We ran GGA-PBEsol on face-centered cubic platinum and found that its bulk elastic modulus is 290 GPa. Measurements on Pt (Fm-3m) find a bulk modulus of 278.3 GPa (300 K).
We ran PET-OMat-S (machine-learned potential) on trigonal RuNi₃Si₂ (#164) and found that its bulk elastic modulus is 222 GPa.
When cubic MoTi (#221) (in the NbTi lattice) is calculated with GGA-PBE, the bulk elastic modulus is 116 GPa.
We ran PET-OMat-S (machine-learned potential) on Heusler LiNi₂Sn and found that its bulk elastic modulus is 111 GPa.
We ran SevenNet-0 (machine-learned potential) on monoclinic Sr₂ZrRuO₆ (#12) and found that its bulk elastic modulus is 154 GPa.
We ran GGA-PBEsol on YGaO3 (P63/mmc) and found that its bulk elastic modulus is 174 GPa.
We ran PET-OMAD-S (machine-learned potential) on cubic CdS (cadmium sulfide) (#216) (in the CdSe lattice) and found that its bulk elastic modulus is 33 GPa. In the lab, unstrained CdS (hexagonal, P63mc) shows a bulk modulus of 61.4 GPa (single crystal, 293 K, Reuss value from single-crystal elastic constants).
When AuNi3 (R-3m) is calculated with EAM (force field), the bulk elastic modulus is 131 GPa.
When GaP (P-6m2) is calculated with GGA-PBE, the bulk elastic modulus is 73 GPa. As measured, GaP (F-43m) has a bulk modulus of 89.3 GPa.
We ran PET-OMat-S (machine-learned potential) on cubic Fe₃Li (#221) and found that its bulk elastic modulus is 89 GPa.
We ran SevenNet-l3i5 (machine-learned potential) on rhombohedral Ga₇N₂As₅ (#160) and found that its bulk elastic modulus is 66 GPa.
When Pb2HfTiO6 (Amm2) is calculated with MACE-MPA-0 (machine-learned potential), the bulk elastic modulus is 114 GPa.